Computed values

Calculations on a (100)-oriented Au2Sn surface [I4/mmm, No. 139] (13.0 Å thick) with DFT-HSE06 yield a theoretical Eg of 0.00 eV.

Calculations on the (110) surface of Mg3ZrAu2 [Pmc21] (12.1 Å film) with HISS yield a theoretical Eg of 0.00 eV.

Calculations on the (001) surface of Pt3AgCu8 [C2/m] (19.2 Å film) with DFT-HSE06 yield a theoretical Eg of 0.00 eV.

Calculations on a (11-20)-oriented CsTlTe surface [P3m1, No. 156] (7.5 Å thick) with DFT-HSE06 yield a theoretical Eg of 1.61 eV.

With MS-PBEl, we obtain for the (010) surface of GeSe [Imm2] (15.8 Å film) a theoretical Eg of 0.77 eV. Experiment gives bulk GeSe (orthorhombic, Pnma) a band gap of 1.16 eV.

With DFT-PBEsol, we obtain for Y2Cr2CoAl [C2/m, No. 12] a theoretical Eg of 0.00 eV.

With TASK, we obtain for NaLiTe [Pnma, No. 62] a theoretical Eg of 4.56 eV.

With vdW-DF3-opt2, we obtain for Cd3HgAs8 [C222] a theoretical Eg of 0.00 eV.

With DFT-HSE06, we obtain for V4Cr3Ru [Pmmm, No. 47] a theoretical Eg of 0.00 eV.

With BEEF-vdW, we obtain for a (110)-oriented slab of ZrAuGa (around 13 angstroms thick, outermost gallium swapped out for thallium) a theoretical Eg of 0.00 eV.

Calculations on a (100)-oriented WTiO4 surface [P21212, No. 18] (9.3 Å thick) with HISS yield a theoretical Eg of 1.28 eV.

Calculations on Nb3S4 [P-3m1, No. 164] with HSE03 yield a theoretical Eg of 0.00 eV. Experimentally, Nb3S4 (P63/m) has a band gap of 0 eV (a metal, no gap).